Simulation summary

crystal; space group; system; method; formation energy [eV]
LiWRu2; Fm-3m, no. 225; neutral missing Ru atom, Ru-rich conditions; DFT-r2SCAN; 2.48
PbIn2O5; Cmcm, no. 63; neutral missing O atom, O-rich conditions; DFT-r2SCAN; 1.72
Nb2AlB6; P6/mmm, no. 191; neutral missing Nb atom, Nb-rich conditions; DFT-r2SCAN; 1.55
NdAlO3; R-3c; neutral Al vacancy, Al-rich; DFT-r2SCAN; 13.32
wollastonite (CaSiO3); P-1, no. 2; neutral missing Si atom, Si-rich conditions; DFT-r2SCAN; 12.63
Cd3BeSe4; I-42m, no. 121; neutral missing Cd atom, Cd-rich conditions; r²SCAN+rVV10; 3.53
Ga27As25N2; P1; neutral Ga vacancy, Ga-rich; DFT-r2SCAN; 3.38
Ba3Hf2O7; I4/mmm, no. 139; neutral missing Hf atom, Hf-rich conditions; DFT-r2SCAN; 16.06